Simulation summary

r2SCAN predicts that LaGeNbO6 (#163) (remark: doubtful) has a hole mass (harmonic mean over directions) of 1.934 m_e.
r2SCAN predicts that In2Al3AsSb4 (#8) has a hole mass (harmonic mean over directions) of 0.159 m_e.
rVV10 gives oxammite (C2H10N2O5) ((100) in-plane biaxial strain of +2.4%) a hole mass (harmonic mean over directions) of 4.395 m_e, an energy relative to the unstrained cell of 1.602 meV/atom and a mean in-plane stress, positive in tension of 1.296 GPa.
rev-vdW-DF2 predicts that C7H8N4Se (P21) (remark: doubtful) has a hole mass (harmonic mean over directions) of 3.416 m_e.
r2SCAN gives Ca3Bi3As2PS3 (#8) a hole mass (harmonic mean over directions) of 0.473 m_e.
OFR2 gives PbGe4O9 (C2) (+3.6% uniaxial strain along [100]) (remark: doubtful) a hole mass (harmonic mean over directions) of 2.787 m_e.
SCAN gives YCuS2 (#12) a hole mass (harmonic mean over directions) of 0.785 m_e.
HSE06+D3 gives C9H8ClNO3 (#2) (remark: doubtful) a hole mass (harmonic mean over directions) of 6.313 m_e.
mBEEF predicts that β-CuCNS (#186) (-4.5% uniaxial deformation along [11-20]) has a hole mass (harmonic mean over directions) of 0.989 m_e.
GLLB-SC gives K2LiGaF6 (#225) (remark: doubtful) a hole mass (harmonic mean over directions) of 3.779 m_e.
r²SCAN+D3(BJ) gives C4H4N8O2 (P21/c) (remark: doubtful) a hole mass (harmonic mean over directions) of 3.108 m_e.
LDA gives C26H12S8 (#2) (external pressure of 2 GPa) (remark: doubtful) a hole mass (harmonic mean over directions) of 0.798 m_e.
HLE16 predicts that Mg3Al2SiO8 (#8) (+1% equibiaxial strain in (010), other strain components zero) (remark: doubtful) has a hole mass (harmonic mean over directions) of 3.633 m_e.
PBEsol gives Mg2Mn4Se4TeS (#8) (remark: doubtful: the gap is so narrow that the bands may be inverted) a hole mass (harmonic mean over directions) of 0.300 m_e.
r²SCAN+D4 gives C6H2B2Cl2O4 (P-1) (at 1 GPa) (remark: doubtful) a hole mass (harmonic mean over directions) of 1.674 m_e.
r2SCAN gives Mg6SnO8 (#225) ((001) in-plane biaxial strain of +1.5%) (remark: doubtful) a hole mass (harmonic mean over directions) of 1.552 m_e.
PBEsol predicts that KAgMnCl6 (#149) (remark: doubtful) has a hole mass (harmonic mean over directions) of 3.214 m_e.
LDA gives C14H12Cl6Si2 (#2) (external pressure of 1.5 GPa) (remark: doubtful) a hole mass (harmonic mean over directions) of 2.668 m_e.
rev-vdW-DF2 gives Bi2Ge3O9 (#176) ((11-20) in-plane biaxial strain of -1.2%) a hole mass (harmonic mean over directions) of 1.424 m_e, an energy relative to the unstrained cell of 1.912 meV/atom and a mean in-plane stress, positive in tension of -1.428 GPa.
rev-vdW-DF2 gives CO2 phase III (-2.4% uniaxial deformation along [100]) a hole mass (harmonic mean over directions) of 2.794 m_e, an energy relative to the unstrained cell of 0.705 meV/atom and a uniaxial stress, positive in tension of -0.339 GPa.
BLYP predicts that KMgBiF6 (P312) (at 3 GPa) has a hole mass (harmonic mean over directions) of 4.526 m_e.
LDA+U gives H4MnO2Cl2 (C2/m) (+3% uniaxial strain along [001], other dimensions held) (remark: not the ground state; doubtful) a hole mass (harmonic mean over directions) of 1.342 m_e.
PBEsol gives ZrMoWO8 (#8) (external pressure of 12 GPa) a hole mass (harmonic mean over directions) of 1.813 m_e.
r2SCAN gives Bi3In3ZrTe8 (#166) (remark: doubtful: the gap is so narrow that the bands may be inverted) a hole mass (harmonic mean over directions) of 0.160 m_e.
HSE06 gives Na2BaSrB2O6 (Cm) (+1% biaxial strain in the (100) plane) (remark: doubtful) a hole mass (harmonic mean over directions) of 2.552 m_e.
PBEsol gives Tl3ClBr2 (#164) (remark: doubtful) a hole mass (harmonic mean over directions) of 0.369 m_e.
AK13 gives Rb2ZnSnTe4 (#121) a hole mass (harmonic mean over directions) of 1.008 m_e.
r²SCAN+D3(BJ) predicts that C18H10Cl2O2S2 (#2) (external pressure of 2 GPa) (remark: doubtful) has a hole mass (harmonic mean over directions) of 3.631 m_e.
PBEsol+D3(BJ) predicts that ZnAl2S2TeSe (#1) (lattice parameters set to ZnGa2S2TeSe values) has a hole mass (harmonic mean over directions) of 1.002 m_e.
HSEsol predicts that InSeI (#156) (remark: doubtful) has a hole mass (harmonic mean over directions) of 1.114 m_e.
LDA predicts that Ge5STe4 (Imm2) has a hole mass (harmonic mean over directions) of 0.194 m_e.
LDA gives K3AsP2 (#15) (under uniaxial strain of +1.6% in the [100] direction, other dimensions fixed) (remark: doubtful) a hole mass (harmonic mean over directions) of 2.311 m_e.